First-principles data

Calculations on the polar Pca2₁ phase of ZrO2 with 3.12 cat.% C (stress-free, one quasi-random Zr31CO64 cell) with HSE06 hybrid DFT yield a mean static dielectric constant at fixed strain of 24.0, an ε_a at fixed strain (static, long axis) of 20.7, a static relative permittivity ε_r along the b axis at constant strain of 24.8 and a clamped static relative permittivity along the polar axis c of 26.6.

Calculations on the gas-phase reaction ScPhCl2 → ScCl2 + Ph with PBE0-D3(BJ) (remark: not checked against measurements) yield a reaction enthalpy for bond cleavage at 298 K of 322.1 kJ mol⁻¹ and a ΔS(298 K, 1 bar) for the reaction of 156 J/(mol K).

With ωB97M(2)//PBE0-D3(BJ), we obtain for gaseous [V(CF3)4]2 (remark: a ground state's spin is unsure) a ΔE(BS singlet − triplet) of 0.1 kJ mol⁻¹.

With r2SCAN+rVV10, we obtain for the reaction MoO2Cl2 → MoO2Cl* + Cl* at a full inhibitor layer of phenol (bound by phenol → C6H5O* + ½ H2; 2.6 per nm²) on bare molybdenum(110) (1.54 nm² cell) (remark: not checked against measurements) a reaction energy from the separated reactants to the adsorbed products of -0.37 eV.

With PBE0-D3(BJ)/SMD//B3LYP-D4, we obtain for the aqueous oxidation of the Ge-Ge bond of GeH(SiH3)2-GeH3 (a cluster model of SiGe) by peracetic acid (3 further explicit waters, etchant at 1 mol/L, one-step oxidation) (remark: this method missed its lab check; the change with temperature is unreliable; B3LYP-D4 and ωB97M-V disagree, so the saddle may be misplaced; ωB97M-V's barriers for Ge and SiGe are far above those from measured etch rates) a lg(k/s⁻¹) per bond from Eyring theory at 80 °C and c(etchant) = 1 mol/L of -8.5.

With RPBE//rev-vdW-DF2, we obtain for the reaction CH2CO* → CHCO* + H* on Ru(10-15) an activation barrier relative to the adsorbed reactant of 0.57 eV and an apparent activation barrier, referenced to the gas-phase reactant of -0.70 eV.

Calculations on the gas-phase dissociative electron attachment e⁻ + Ru(dmae)2 → Ru(dmae)⁻ + dmae (dmae: 2-dimethylaminoethoxo) with B2GP-PLYP-D3(BJ)//ωB97X-D3(BJ) (remark: not checked against measurements; a ground state's spin is unsure) yield a thermochemical onset at 0 K of 4.88 eV.

With HSE06 ΔSCF on r2SCAN geometries, we obtain for a random atom in amorphous InGaZnO_x (In/Ga/Zn molar ratio 5/1/6) (defect-free) (remark: not checked against measurements; a learned potential made the glass) an average O 1s binding energy shift of 32 sites with respect to the O average in the defect-free film of -0.04 eV, an O 1s core-level binding energy shift relative to the O average in the defect-free film (minimum over 32 sites) of -0.76 eV, a shift in O 1s core-electron binding energy (ΔCEBE) from the O average of the film without defects, maximum of 32 sites of 0.97 eV, an O 1s XPS BE shift variability between sites (1 SD, n = 32) of 0.34 eV, a chemical shift of the O 1s binding energy with respect to its average in the defect-free film, averaged over the 5 O atoms bound to 2 In and 2 Zn of -0.05 eV and a chemical shift of the O 1s binding energy with respect to its average in the defect-free film, averaged over the 5 O atoms bound to 3 In and 1 Zn of -0.15 eV.

With DD-r2SCAN, we obtain for platinum on the silicon site in 4H-silicon carbide (in its lowest form at each charge) (remark: not checked against measurements) a charge-state -1 relaxation volume, Fermi level pinned to the valence band edge of 7.9 Å3, a relaxation volume in charge state -1 with the Fermi level at the conduction band minimum of 7.5 Å3, a formation energy shift per percent of tensile biaxial (001) strain, q = -1, at E_F = E_V of -171 meV/% and a strain derivative of the defect formation energy under uniaxial tension along [100], charge state -1, Fermi level at the VBM of -68 meV/%.

Calculations on a free-standing (101) film of 8 cation layers cut from polar orthorhombic (Pca21) ZrO2 (polar axis c, at +3% biaxial strain, with 1 × (OH⁻ added on the positive face and H⁺ added on the negative face) per 39 Å² cell) with r2SCAN+rVV10 (remark: not checked against measurements; sensitive to the arrangement of H) yield a vacuum level on the side the polarization points toward minus that on the opposite side of 1.55 eV and an ionisation potential shift relative to the clean slab (measured from the bulk valence band maximum, averaged over the two faces) of 0.36 eV.

With LAK on r2SCAN geometries, we obtain for an H atom (of a hydroxyl; nearest O at 0.972 and 2.28 Å; its O has Zn at 2.05 Å (which has 5 O), In at 2.24 Å (6 O), Zn at 2.24 Å (4 O)) at interstitial H (charge -1; as a hydroxyl; nearest metals Zn at 2.5 Å, In at 2.6 Å, Zn at 2.6 Å, Zn at 2.9 Å and Zn at 3.0 Å) in amorphous InGaZnO_x (In/Ga/Zn molar ratio 1/1/2) (remark: such values missed their lab check, which had only other elements; a learned potential made the glass; it may ionize in a larger cell; metals trap two of the electrons, and in HSE06 such forms are almost never as stable as charge +1; includes a lasting rearrangement of the glass) a C_Q (e²qQ/h) of ²H of 0.288 MHz and an electric-field-gradient (EFG) asymmetry η of 0.01.

With r2SCAN meta-GGA, we obtain for Cu at the Ru(0001)/Ta-terminated WC-type TaN(0001) coincidence interface (one solute atom per 1.01 nm², matched at 16:13 surface cells, rotated by 13.9°, TaN strained by 2.2% and 2.2%) (remark: not checked against measurements; an idealized interface, with no sites tried inside the TaN) a lowest segregation energy, referenced to a substitutional site in bulk Ru (negative values favour segregation) of -0.73 eV.

With r2SCAN+rVV10, we obtain for wurtzite-structure ZnO ((0001) film at -1% biaxial strain) (remark: not checked against measurements) an a-axis lattice parameter of 3.193 Å and a c-axis lattice parameter of 5.251 Å.

With a collision-limit estimate on ωB97M-V//PBE0-D3(BJ), we obtain for the gas-phase reaction Si(NC4H8)(OMe)3 → Si(OMe)3 + NC4H8 (NC4H8: pyrrolidino) (remark: not checked against measurements) an upper bound on log10(k∞/s⁻¹) at 200 °C of -27.5, an upper bound on log10(k∞/s⁻¹) at 300 °C of -19.2 and an upper bound on log10(k∞/s⁻¹) at 400 °C of -13.3.

Calculations on the 6-cation-layer rutile (P42/mnm) TiO2(110) slab in vacuum (2×1 cell, bare) with r2SCAN+rVV10 (remark: not checked against measurements) yield a mean QTAIM charge of the cations in cation plane 1 from the surface (top and bottom averaged) of 2.31 e, a mean QTAIM charge of the cations in cation plane 2 from the surface (top and bottom averaged) of 2.35 e and a mean QTAIM charge of the cations in cation plane 3 from the surface (top and bottom averaged) of 2.35 e.

With transition-state theory on r2SCAN-D4//PBE0-D3(BJ), we obtain for the gas-phase reaction GeH3(NEt2) → GeH4 + EtN=CHMe (remark: not checked against measurements) a decadic logarithm of k∞ in s⁻¹ at a temperature of 200 °C of -18.8, a decadic logarithm of k∞ in s⁻¹ at a temperature of 300 °C of -13.1 and a decadic logarithm of k∞ in s⁻¹ at a temperature of 400 °C of -9.1.